Task: estimate the ωB97M-V//ωB97X-D3(BJ) result for the gas-phase dissociative electron attachment e⁻ + Ti(GeH3)(NMe2)3 → Ti(GeH3)(NMe2)2⁻ + NMe2 (remark: not checked against measurements).
Answer: thermochemical threshold at 0 K 2.51 eV

Task: estimate the B2GP-PLYP-D3(BJ)//ωB97X-D3(BJ) result for the gas-phase dissociative ionization Mn(OH)(hfac) + e⁻ → Mn(OH) + hfac⁺ (rearranged) + 2 e⁻ (hfac: hexafluoroacetylacetonato) (remark: not checked against measurements).
Answer: thermochemical threshold at 0 K 14.85 eV

Task: estimate the ωB97M-V//ωB97X-D3(BJ) result for the gas-phase dissociative ionization e⁻ + Cr(CO)5(NH3) → Cr(CO)5⁺ + NH3 + 2 e⁻ (remark: not checked against measurements; far from the other functionals; the double hybrid and the other functionals disagree; a ground state's spin is unsure).
Answer: thermochemical threshold at 0 K 8.59 eV

Q: What does B2GP-PLYP-D3(BJ)//ωB97X-D3(BJ) give for the gas-phase dissociative electron attachment e⁻ + AsMe2(tBu) → AsMe2⁻ + tBu (remark: not checked against measurements)?
A: The thermochemical threshold at 0 K is 1.83 eV.

Q: What does CCSD(T)//ωB97X-D3(BJ) give for electron-impact ion-pair formation from gas-phase TaCl3Br2 giving TaCl2Br2⁺ and Cl⁻ (remark: not checked against measurements)?
A: The thermochemical threshold at 0 K is 7.03 eV.

Task: estimate the PBE0-D3(BJ)//ωB97X-D3(BJ) result for the gas-phase ion-pair formation e⁻ + As(NMe2)2 → As(NMe2)⁻ + NMe2⁺ (rearranged) + e⁻ (remark: not checked against measurements).
Answer: thermochemical threshold at 0 K 7.36 eV

Task: estimate the CCSD(T)//ωB97X-D3(BJ) result for the Mo(CO)⁻ + C6H6⁺ ion-pair channel of gas-phase Mo(C6H6)(CO) under electron impact (remark: not checked against measurements; some of this molecule's thresholds have a large triples correction; a ground state's spin is unsure).
Answer: thermochemical threshold at 0 K 11.23 eV

Q: What does PBE0-D3(BJ)//ωB97X-D3(BJ) give for the gas-phase dissociative ionization e⁻ + AsH2(SMe) → AsH2 + SMe⁺ (rearranged) + 2 e⁻ (remark: not checked against measurements)?
A: The thermochemical threshold at 0 K is 10.45 eV.

Q: What does r²SCAN-D4//ωB97X-D3(BJ) give for the gas-phase dissociative ionization e⁻ + Te(NH2)(NHtBu) → Te(NH2)⁺ + NHtBu + 2 e⁻ (remark: not checked against measurements; a ground state's spin is unsure)?
A: The thermochemical threshold at 0 K is 10.01 eV.

Q: What does ωB97M-V//ωB97X-D3(BJ) give for the gas-phase dissociative ionization e⁻ + Mo(NCMe)2 → Mo(NCMe) + MeCN⁺ + 2 e⁻ (NCMe: acetonitrile) (remark: not checked against measurements; unsure, as CCSD(T) disagrees)?
A: The thermochemical threshold at 0 K is 13.57 eV.

Q: What does CCSD(T)//ωB97X-D3(BJ) give for the gas-phase dissociative ionization e⁻ + Mo(PhEt) → Mo⁺ + PhEt + 2 e⁻ (PhEt: ethylbenzene) (remark: not checked against measurements; some of this molecule's thresholds have a large triples correction)?
A: The thermochemical threshold at 0 K is 8.45 eV.

Task: estimate the r²SCAN-D4//ωB97X-D3(BJ) result for the gas-phase dissociative ionization e⁻ + Ge(hmds)2 → Ge(hmds) + hmds⁺ (rearranged) + 2 e⁻ (hmds: bis(trimethylsilyl)amido) (remark: not checked against measurements).
Answer: thermochemical threshold at 0 K 9.10 eV